DFT results

We ran r2SCAN+rVV10 on a free-standing (101) film of 6 cation layers cut from anatase (I41/amd) TiO2 (2×1 cell, bare, doped with 2 Sc for Ti and 1 O vacancy per 39 Å² cell, dopants in the outermost cation layer) (remark: not checked against measurements) and found that its ⟨ECoN⟩ of Sc is 4.9, its average Sc bond length is 2.024 Å, its average atoms-in-molecules (AIM) charge on scandium is 2.06 e, its min. Sc–Sc pair distance is 3.04 Å, its shortest Sc–V_O distance is 1.80 Å and its mean change of the bond vectors well away from the dopants is 0.01 Å.